Simulation summary

| compound | space group | system | theory | calculated VBM–CBM gap [eV] | observed |
|---|---|---|---|---|---|
| Mn5CoIn6 | Immm | - | HSE12s | 0.00 | - |
| Sn2PN3 | P2_1 | - | GGA-PBEsol | 0.00 | - |
| AlTaN2O | P4mm | at 10 GPa | HSE12s+SOC | 2.17 | - |
| MnCdS2 | P-4m2 | on the lattice of MnCoS2 | r2SCAN meta-GGA | 0.00 | unstrained Mn0.5Cd0.5S (alloy): optical gap = 2.24 eV (powder, direct-gap plot, (αhν)^2, diffuse reflectance Tauc plot) |
| In4PBi2Sb | I-4 | - | rSCAN | 0.00 | - |
| scheelite SrWO4 | - | +3% uniaxial strain along [110] | DD-RSH-CAM | 7.74 | - |
| Ta3Mo5 | Imm2 | - | HSE06 hybrid DFT | 0.00 | - |
| Fe5Tl | P4/mmm | - | PBEsol+DMFT | 0.00 | - |